{"compound": "PtMnS2", "space_group": "R-3m", "system": "non-spin-polarized", "method": "r2SCAN", "DOS within ~0.4 eV of E_F [states/eV per atom]": 1.190}
{"compound": "Fe5Ta4Ti", "space_group": "P4/mmm", "system": "(001) in-plane biaxial strain of +2.4%", "method": "PET-OMat-S (machine-learned potential)", "atomic volume [Å³/atom]": 14}
{"compound": "NiTa", "space_group": "Pm-3m", "method": "MACE-MPA-0 (machine-learned potential)", "remark": "without LO-TO splitting", "top zone-centre optical mode [cm⁻¹]": 122}
{"compound": "Hf2PtGe", "space_group": "P21/m", "method": "HSE06", "E_f [eV/atom]": -1.0}
{"compound": "VMoCr2N4", "space_group": "P3m1", "system": "P3m1 ordering, 4% unlike pairs", "method": "r2SCAN", "DOS within ~0.4 eV of E_F [states/eV per atom]": 0.536, "total energy minus that of the P-6m2 configuration in which 18% of pairs are unlike [meV/atom]": 19.34}
{"compound": "PdCoMnV", "space_group": "Pmmm", "method": "LDA", "remark": "doubtful", "magnetocrystalline anisotropy energy (MAE, easy axis positive) [meV/atom]": -0.025, "magnetocrystalline anisotropy energy per unit volume (positive values favor an easy axis) [MJ/m³]": -0.350, "orbital magnetic moment of the most magnetic element [Bohr magnetons]": 0.020, "isotropic Poisson ratio (VRH)": 0.259, "longitudinal sound velocity v_l (polycrystalline) [km/s]": 6.644, "polycrystalline transverse sound velocity [km/s]": 3.790}
{"compound": "Cd3Sn2CaO6", "space_group": "P4mm", "method": "HSE06+D3(BJ)", "remark": "doubtful: it includes the strain energy of another functional's geometry", "E_f [eV/atom]": -1.2}
{"compound": "Pt2Ta3ZrGe4", "space_group": "Cm", "system": "+1% axial strain along [001] at fixed cross-section", "method": "HSE06", "calculated energy gap [eV]": 0.0}
{"compound": "Sn2MnTe2F2", "space_group": "P-4m2", "method": "PBEsol+DMFT", "largest paramagnetic-state d-shell local moment at long times [Bohr magnetons]": 4.728, "largest instantaneous d-shell moment m_inst [Bohr magnetons]": 4.759}
{"compound": "PdPtCo2", "space_group": "P4/mmm", "method": "SevenNet-l3i5 (machine-learned potential)", "G_VRH [GPa]": 78.93, "Young's modulus E in the Hill approximation [GPa]": 207.8, "C11 [GPa]": 331.8, "C12 [GPa]": 77.48, "C13 [GPa]": 149.0, "C33 [GPa]": 285.5}
{"compound": "NbTiSi4", "space_group": "C2/m", "system": "(001) in-plane biaxial strain of +1.5%", "method": "MACE-MPA-0 (machine-learned potential)", "energy difference ΔE with respect to the unstrained lattice [meV/atom]": 4.931, "mean biaxial stress (tension positive) [GPa]": 3.560}
{"compound": "Fe3TlCd2", "space_group": "P4/mmm", "method": "SevenNet-l3i5 (machine-learned potential)", "atomic volume [Å³/atom]": 16}
{"compound": "Hf3ZrS5Te3", "space_group": "P3m1", "method": "HSEsol", "calculated energy gap [eV]": 0.0}
{"compound": "LaKS2", "space_group": "R-3m", "method": "TASK", "calculated direct band gap [eV]": 4.231}
{"compound": "Ni2In-type SrF2", "system": "at a pressure of 3 GPa", "method": "HSE06+BSE", "median of the energy distribution of optical transitions [eV]": 12.22}
{"compound": "Sb2Se2Te", "space_group": "R3m", "system": "[11-20], [1-100] shear strain component = +2.25%", "method": "B1WC", "calculated direct band gap [eV]": 0.844}
{"compound": "InAu3Ni", "space_group": "I4mm", "system": "at a pressure of 20 GPa", "method": "PBEsol", "DOS within ~0.2 eV of E_F [states/eV per atom]": 0.442}
{"compound": "C6H10O6", "space_group": "C2", "system": "at a pressure of 2 GPa", "method": "TASK", "remark": "doubtful", "hole effective mass (harmonic mean over directions) [mₑ]": 2.611}
{"compound": "Hg4Mg3Se2Te5", "space_group": "R3m", "system": "at a pressure of 2 GPa", "method": "HSE06", "relative change in volume ΔV/V_0 [%]": -4.292}
{"compound": "Mn8Ge", "space_group": "I4/mmm", "system": "-1.6% biaxial strain in the (001) plane", "method": "PBEsol", "atomic volume [Å³/atom]": 11}
{"compound": "RuHfK2O6", "space_group": "Fm-3m", "method": "r2SCAN-L", "calculated energy gap [eV]": 0.0}
{"compound": "ordered Sn0.125Ge0.125Si0.75", "space_group": "I-4", "method": "r2SCAN", "hole effective mass (harmonic mean over directions) [mₑ]": 0.190}
{"compound": "Ni5GeAs", "space_group": "P4/mmm", "method": "r2SCAN", "a [Å]": 3.632, "lattice parameter c [Å]": 6.326, "D_calc [g/cm3]": 8.777, "mean nearest-neighbor separation [Å]": 2.377}
{"compound": "Ni2Pd2CoMn", "space_group": "P2/m", "method": "PET-OMat-S (machine-learned potential)", "atomic volume [Å³/atom]": 13}
{"compound": "Ni2Si", "space_group": "Pnma", "system": "uniaxial strain ε = +2% along [010]", "method": "LDA", "DOS within ~0.4 eV of E_F [states/eV per atom]": 0.418}
{"compound": "rhombohedral NbKO3", "space_group": "R3m", "system": "[11-20], [1-100] shear strain component = +2.25%", "method": "r2SCAN", "energy difference ΔE with respect to the unstrained lattice [meV/atom]": 1.515, "shear stress [GPa]": 1.616}
{"compound": "Cd3HfRh8", "space_group": "P3m1", "method": "r2SCAN", "atomic volume [Å³/atom]": 16}
{"compound": "Fe6Si", "space_group": "R-3m", "system": "FM state", "method": "optPBE-vdW", "atomic volume [Å³/atom]": 11}
{"compound": "NaC", "space_group": "I41/acd", "method": "GW (G0W0 from HSE06)", "calculated energy gap [eV]": 6.2}
{"compound": "SnB2Te4", "space_group": "I422", "method": "vdW-DF-cx", "remark": "doubtful: it includes the strain energy of another functional's geometry", "E_f [eV/atom]": 0.2}
{"compound": "MnSrAs", "space_group": "P4/nmm", "system": "at a pressure of 4.5 GPa", "method": "HSE06", "remark": "doubtful: it relaxed to a cell whose proportions differ from the given one's by over 8%", "DOS within ~0.2 eV of E_F [states/eV per atom]": 0.258, "spin polarization P close to the Fermi level [%]": -94.95, "G_VRH [GPa]": 41.32, "Young's modulus E in the Hill approximation [GPa]": 101.3, "C11 [GPa]": 127.4, "C12 [GPa]": 43.26}
{"compound": "PbS2O8", "space_group": "C2/m", "method": "r2SCAN+rVV10", "calculated energy gap [eV]": 1.5}